We ran PBEsol on the (010) surface of SrCa4O5 in C2/m (5.1 Å film) and found that its VBM depth below vacuum is 3.25 eV.
When a NaBeSb(11-20) slab in P6_3/mmc, no. 194 (film 4.1 angstroms in thickness) is calculated with PBEsol, the VBM depth below vacuum is 4.39 eV.
We ran r²SCAN on a Ge5Si(1 0 0) slab in P2_1/m, no. 11 (13.8 Å layer with hydrogen surface passivation) and found that its VBM depth below vacuum is 4.60 eV.
We ran r²SCAN on the (010) surface of CaMg5Se6 in C2/m (5.9 Å film) and found that its VBM depth below vacuum is 4.72 eV.
When a Sb2Te3(1 1 0) slab in Fdd2, no. 43 (film 9.5 angstroms in thickness) is calculated with HSE06, the VBM depth below vacuum is 4.75 eV.
When a freestanding sheet of IrSF in P3m1, no. 156 (4 layers thick) is calculated with HISS (remark: doubtful), the VBM depth below vacuum is 4.91 eV.
When a freestanding sheet of RhSeI in P2_1/m, no. 11 (layer count 1) is calculated with r2SCAN+D3(BJ), the VBM depth below vacuum is 5.40 eV.
We ran PBEsol on a GdCuO3(1 0 0) slab in Pnma, no. 62 (film 6.2 angstroms in thickness) and found that its VBM depth below vacuum is 5.61 eV.
When a CaBi2O4(0 0 1) slab in C2/m, no. 12 (film 6.1 angstroms in thickness) is calculated with HSE06, the VBM depth below vacuum is 6.26 eV.
We ran sX-LDA on an AgIBr2(1 0 0) slab in C2/m, no. 12 (film 3.7 angstroms in thickness) and found that its VBM depth below vacuum is 6.42 eV.
We ran BEEF-vdW on a neutral S vacancy (site 2 of 4) in a sheet of ScPS4 (36-atom cell) (remark: doubtful) and found that its VBM depth below vacuum is 6.33 eV.
When the (110) surface of CuV2O6 in P-1 (9.6 Å film) is calculated with PBEsol, the VBM depth below vacuum is 7.82 eV.
We ran PBEsol on a (110)-cut slab of Cd2ZnSe3 (~8 Å slab cut parallel to {21-30} of the hexagonal parent structure, with S occupying the outermost Se sites) and found that its VBM depth below vacuum is 5.88 eV.
We ran HSE06 on a (100)-cut slab of BeZn2Te3 (slab thickness ca. 8 Å, Miller indices {110} in the underlying cubic lattice, O substitution at the outermost Te positions) and found that its VBM depth below vacuum is 6.64 eV.
We ran PBEsol on the (101) surface of Rb2TeBr6 in I4/m (18.6 Å film) and found that its VBM depth below vacuum is 6.08 eV.
We ran r²SCAN on a sheet of GaSF in R3m (2 layers) (remark: doubtful) and found that its VBM depth below vacuum is 4.10 eV.